Q: What does r2SCAN+rVV10 give for an F atom (in F5Mo; bonded to Mo, and to Ti of the surface; one of 4 alike) of the adsorbed product of the step MoF6 → MoF5* + F* on clean TiN(100) (at a coverage of 0.86/nm²) (remark: the program warned about the relaxation's electronic state; may be in another magnetic state; the product may have lower forms)?
A: The bond distance R(F–Mo) is 2.06 Å, the F–Ti bond length to the surface is 2.02 Å and the z coordinate relative to the highest non-hydrogen atom of the slab without adsorbate is 2.0 Å.

Q: What does r2SCAN+rVV10 give for an F atom (bonded to Mo; 3.4 Å above the adsorbate-free surface's top heavy atom) of intact adsorbed MoF6 on bare cubic TaN(100), distorted (coverage 0.65 per nm²) (remark: the thin slab distorts; the surface is metastable, as it has a lower form; at best metastable, as a reacted form is lower)?
A: The bond distance R(F–Mo) is 1.91 Å.

Q: What does r2SCAN+rVV10 give for an F atom (in F5Mo; bonded to Mo) of the adsorbed product of the step MoF6 → MoF5* + F* on clean (111) surface of rhodium (at a coverage of 1.01/nm²) (remark: the product may have lower forms)?
A: The bond distance R(F–Mo) is 1.84 Å and the z coordinate relative to the highest non-hydrogen atom of the slab without adsorbate is 3.6 Å.